1. Ge–Ge bond rupture on H₂O attack in aqueous medium (germanium represented by the cluster GeH2(GeH3)–GeH3), no explicit water beyond the model, etchant concentration 1 mol·L⁻¹, direct mechanism, no adduct formed: ωB97M-V/C-PCM//B3LYP-D4 (remark: this method missed its lab check) Gibbs energy of the reactant complex relative to the separated reactants (25 °C) 20.3 kJ/mol, Gibbs energy of the transition state relative to the separated reactants (Ge-O forms, Ge-Ge breaks and H transfer, 25 °C) 201.8 kJ/mol, Gibbs energy of the product complex relative to the separated reactants (25 °C) 38.3 kJ/mol
2. one C atom on free-standing monolayer 1H-MoS2 with two S vacancies, one in each face and as close as they can be: rev-vdW-DF2 on r2SCAN+rVV10 geometries (remark: barely checked against measurements) binding energy (at its deepest site, against the free atom, positive if bound) 8.02 eV
3. lead zirconium titanium oxide Pb2ZrTiO6 (space group R3m, #160), Re incorporated on the Pb sublattice, Wyckoff 3a site, 9-fold coordinated by O, mean neighbour distance 2.77 Å: DD-RSH-CAM (remark: this charge state isn't settled) distance from the Re atom to its nearest neighbour, O (charge +4) 1.65 Å, displacement of the Re atom from the lattice site (charge +4) 1.03 Å, distance from the Re atom to its nearest neighbour, O (charge +2) 1.87 Å, displacement of the Re atom from the lattice site (charge +2) 0.81 Å, distance from the Re atom to its nearest neighbour, O (charge 0) 2.00 Å, displacement of the Re atom from the lattice site (charge 0) 1.42 Å
4. silicon dangling bond with two Si neighbors and one O neighbor, near the interface between Si(001) and Al2O3, 0.6 Å into the Si from interface 2, the lower (001) face of Si against Al2O3, total charge 0, reaction: Si• + HCl → Si-Cl + H: r2SCAN (remark: one path at one site in one model; the released atom ends up bonded, not free; an end point may not be fully relaxed; the path dips below its end; not checked against measurements) energy of the final state relative to the neutral dangling bond alone and HCl in the gas -0.55 eV
5. the aqueous cleavage of the Si-O bond of Si(OSiH3)3-OH (a cluster model of SiO2) by water (helped by H2PO4⁻), 3 further explicit waters, etchant at 1 mol/L, associative path: PBE0-D3(BJ)/SMD//B3LYP-D4 (remark: this method missed its lab check; the change with temperature is unreliable) log10 of the Eyring rate per bond in s⁻¹ (80 °C, 1 mol/L of etchant) 2.5, log10 of the Eyring rate per bond in s⁻¹ (160 °C, 1 mol/L of etchant) 2.4
6. hydroxylated α-cristobalite SiO2(101) with 4.9 single silanols per nm², reaction O-Mn(C5H5)* + N2H4 → O-Mn(NHNH2)* + CpH (co-reactant's ligand exchange; following O-H* + MnCp2 → O-Mn(C5H5)* + CpH; the grafted Mn is bonded to one O and one OH of the surface), slab model with a 1.63 nm² lateral cell: RPBE//r2SCAN+rVV10 (remark: not checked against measurements; the reference surface isn't in its lowest form) adsorption energy before reaction (negative if bound) -0.28 eV, reaction energy (from the separated reactants to the separated products, at the best site found) 0.61 eV
7. a-Al2O3-coated a-In3GaZn2O8, In atom (bonded to 4 O at 2.14 to 2.44 Å and 1 Ga at 2.71 Å; 1.9 Å from the defect's centre; 0.3 Å into the amorphous In3GaZn2O8 from the interface) at an O vacancy (charge 0; 1.1 Å into the amorphous In3GaZn2O8 from the interface) in a stack: PBEsol ΔSCF on HSE06 geometries (remark: atoms' shifts narrowly missed their lab check; one small model of the interface; includes a wider rearrangement of the stack; atoms move off their sites) core-level In 3d binding-energy shift (relative to the mean line inside the amorphous In3GaZn2O8 without the defect) -0.13 eV, initial-state part of the In 3d shift (relative to the mean line inside the amorphous In3GaZn2O8 without the defect) 0.20 eV, final-state (screening) part of the In 3d shift (relative to the mean line inside the amorphous In3GaZn2O8 without the defect) -0.33 eV
8. rock salt-type AlN:Ga,Lu (8.33% Ga, 8.33% Lu, relative to all cations), relaxed lattice parameters and positions (zero stress), one Al40Ga4Lu4N48 SQS, no configurational averaging: r2SCAN+rVV10 effective coordination number of Al 5.9, mean bond length of Al 2.041 Å, effective coordination number of Lu 6.0, mean bond length of Lu 2.198 Å, effective coordination number of Ga 5.8, mean bond length of Ga 2.080 Å
9. O(2×2)/Ru(0001) surface with hcp-site O at 1/4 ML coverage, C atom (in C8H20N2Si; bonded to 2 H, N and C; C-N 1.50 Å, C-C 1.52 Å; one of 2 alike) of reacted SiH2(NEt2)2 (split into C8H20N2Si (on O and Ru) and 2 × H (on Ru)), adsorbate coverage of 0.57 per nm²: RPBE ΔSCF on r2SCAN+rVV10 geometries (remark: its lab check passed, but had no case like this; other products may be lower) core-level C 1s binding energy (from the Fermi level, calibrated to one measured line) 285.41 eV
10. reaction MoH2(Cp)* → MoH2* + (Cp)* on Mo/Si-terminated tetragonal MoSi2(110): harmonic transition-state theory on rev-vdW-DF2 (remark: this method missed its lab check on barriers) log10 of the forward rate constant in s⁻¹ (200 °C) -6.2, log10 of the forward rate constant in s⁻¹ (300 °C) -2.6, log10 of the forward rate constant in s⁻¹ (400 °C) -0.1, log10 of the backward rate constant in s⁻¹ (300 °C, per site at unit coverages) 9.1
11. conversion of Al(CH3CH(CH2)CH3)2* and RuF5* into Al(CH3CH(CH2)CH3)2F* and RuF4* on aluminum/ruthenium-terminated RuAl(110): harmonic transition-state theory on optB88-vdW//rev-vdW-DF2 (remark: the same calculation in rev-vdW-DF2 missed its lab check on barriers; a lower minimum lies just before the saddle) log10 of the forward rate constant in s⁻¹ (200 °C, per site at unit coverages) 11.4, log10 of the forward rate constant in s⁻¹ (300 °C, per site at unit coverages) 11.7, log10 of the forward rate constant in s⁻¹ (400 °C, per site at unit coverages) 12.0
12. sinoite (Si2N2O), C incorporated on the N sublattice paired with antisite N on the O sublattice, charge -1, spin 1/2, about C1 symmetry, nucleus: Si with 1 O at 1.63 Å, 2 N at 1.72 to 1.74 Å and 1 C at 1.79 Å, 1.79 Å from the atom with the most spin: r2SCAN on HSE06 geometries (remark: the isotropic part lacks core polarization) isotropic ²⁹Si hyperfine coupling a 37.5 MHz, axial ²⁹Si hyperfine coupling b (A∥ = a + 2b) -1.61 MHz